compound, case, functional, result
product complex of the gas-phase silylation Co(acac)2 + Si2H6 → Co(SiH3)(acac) + SiH3OC(CH3)(CHC(CH3)(O)), quartet; acac: acetylacetonate, ωB97X-D3(BJ), Co-O bond length (bond that breaks during the reaction) 2.06 Å; Co-O MBO (bond broken on reaction) 0.37; internuclear distance R(Si-Si) of the bond that undergoes scission 4.28 Å; Mayer bond order of the Si-Si bond cleaved in the reaction 0.00; d(Co–Si) for the bond formed by the reaction 2.41 Å; Mayer bond order of the new Co–Si bond made by the reaction 0.88
the gas-phase protolysis CoCl2 + HCOOH → Co(HCOO)Cl + HCl, -, ωB97X-D3(BJ), new Co–O bond length in the first product 2.03 Å; Mayer bond order (MBO) of the newly formed Co–O bond in the first product 1.00; Hirshfeld charge of Co in the first product 0.55 e; length of the new hydrogen–chlorine bond in the second reaction product 1.28 Å; MBO of the newly formed H–Cl bond in product 2 0.99